Task: estimate the HSE06+D3 result for B1 Cu1 O2 (space group C2/c, No. 15).
Answer: calculated electronic band gap 3.65 eV